Computed values

Cs2FeBrF6 (I4/mmm) (spins alternating (101) planes) was studied in N12-SX, where its calculated band gap equals 3.12 eV.
Within r2SCAN+rVV10, Co₆NiTa₂V₂ (P3m1) (-3% isotropic strain within the (0001) plane) is found to have a calculated band gap of 0.00 eV.
Within HSE06, HgCdSeTe (P-4m2) (ordered Pmm2 structure with 33% unlike-atom pairs) is found to have a calculated band gap of 0.51 eV.
Cr₂GeN (P6₃/mmc) (with the lattice vectors of Ti₂GeN) was studied in PBEsol, where its calculated band gap equals 0.00 eV.
Hf₃Ti₂S₅Se₅ (Cm) (biaxially strained by -3% in the (010) plane, cell otherwise fixed) was studied in HISS, where its calculated band gap equals 0.74 eV.
CoPt5Zn4 (P4/mmm) (+0.5% biaxial strain in the (001) plane) was studied in HSE06, where its calculated band gap equals 0.00 eV.
Cs₂KBiBr₆ (Fm-3m) was studied in WC, where its calculated band gap equals 3.37 eV.
VSn3S7Se (P3m1) was studied in TM, where its calculated band gap equals 0.00 eV.
Within N12, Sn2TiPtSe8 (P2/m) (at 2 GPa) is found to have a calculated band gap of 0.00 eV.
Within r2SCAN, GeSnSTe (R3m) is found to have a calculated band gap of 0.59 eV.
Within HSE06, TeSe₃O (P1) (4 GPa) is found to have a calculated band gap of 1.29 eV.
C4H12Cl2CoN20 (P4nc) was studied in DD-RSH-CAM, where its calculated band gap equals 7.18 eV.
TaAu3Ni (C2/c) was studied in r2SCAN, where its calculated band gap equals 0.00 eV.
PdRh3Ni4As2P2 (Pmm2) was studied in HSE12, where its calculated band gap equals 0.00 eV.
Within HSE06, MnSn₂ (I4/mcm) (+2.4% isotropic strain within the (110) plane) is found to have a calculated band gap of 0.00 eV.
Within r2SCANh, CdHgZn2Te4 (Pm) (+2.4% biaxial strain in the (001) plane) is found to have a calculated band gap of 1.06 eV.
Sc₃P₂Bi (P6₃/mmc) was studied in optB88-vdW, where its calculated band gap equals 0.00 eV.
AgZnGaS₃ (Cm) (biaxially strained by +2% in the (001) plane, cell otherwise fixed) was studied in r2SCANh, where its calculated band gap equals 1.71 eV.
LaCr₂Si₂ (I4/mmm) (-0.8% [110] uniaxial strain) was studied in PBEsol+DMFT, where its calculated band gap equals 0.00 eV.
Within r2SCAN, SnNi₅ (P-62m) is found to have a calculated band gap of 0.00 eV.
Within HSEsol, Zr₃S₂Se₂Te₂ (P-3m1) (-2% isotropic strain within the (0001) plane) is found to have a calculated band gap of 0.00 eV.
Ga₃PAs₂ (C2/m) (ordered C2/m structure with 50% unlike-atom pairs) was studied in HISS, where its calculated band gap equals 0.00 eV.
InTlF6 (R-3) was studied in HSE06, where its calculated band gap equals 4.58 eV.
Mn₂FeAl₃ (P4/mmm) (-2% isotropic strain within the (001) plane) was studied in PBEsol, where its calculated band gap equals 0.00 eV.
Within PBEsol, TiPd₂ (I4/mmm) (15 GPa) is found to have a calculated band gap of 0.00 eV.
InAl₄P₄As (I-4) was studied in HSE06, where its calculated band gap equals 2.33 eV.
Within r2SCAN+SOC, CuSnBi (R-3m) is found to have a calculated band gap of 0.00 eV.
KBaAs (F-43m) was studied in HSE06, where its calculated band gap equals 1.54 eV.
Within LAK, Ba₂HfTaO₆ (P4/mmm) (-2% isotropic strain within the (110) plane) is found to have a calculated band gap of 0.00 eV.
Pt2Pd2Fe5 (C2/m) was studied in r2SCAN, where its calculated band gap equals 0.00 eV.
Within HSE06, Cs₂NaFeF₆ (Fm-3m) (remark: doubtful: two programs disagree under PBEsol) is found to have a calculated band gap of 5.32 eV.
Within PBEsol, Ta₈W (I4/mmm) (+5.4% [100]/[001] shear strain) is found to have a calculated band gap of 0.00 eV.